Simulation summary

crystal; symmetry; system; method; remark; result
PtCu₂Al; I4̄m2; in the PtNi₂Al lattice; DFT (r2SCAN); -; "density of states N(E) averaged over approximately E_F ± 0.2 eV 0.328 states/eV per atom; ⟨v_F⟩ 8.347 10⁵ m/s"
Al4NP2As; Cm; -; hybrid DFT (HSE06); -; average volume per atom 17.9 Å³/atom
GaAl₄P₅; I4̄; in the GaAl₄As₅ lattice; PBEsol+D3(BJ); -; theoretical minimum vertical band gap 1.955 eV
L12 Mn3Ge; Pm-3m; -; MS-PBEl; doubtful; formation energy -0.12 eV per atom
SnGe₄; Imma; +2.4% biaxial strain parallel to (100), zero out-of-plane strain; PET-OMat-S (machine-learned potential); -; "strain energy 10.92 meV per atom; mean in-plane stress σ_∥ (positive = tensile) 2.666 GPa"
Ni2AgZn; P4/mmm; at 6 GPa; hybrid DFT (HSE06); -; theoretical energy gap 0.00 eV
Ta₃Cu₂; I4/mmm; -; DFT (r2SCAN); -; "crystal density 14.29 g/cc; average nearest-neighbor distance 2.677 Å; length of lattice vector a 3.259 Å; c-axis lattice parameter 14.65 Å; mean bond length between the Ta site and its 14 nearest neighbours 2.945 Å"
ScVB₄; P6/mmm; -; PET-OMAD-S (machine-learned potential); -; formation energy -0.87 eV per atom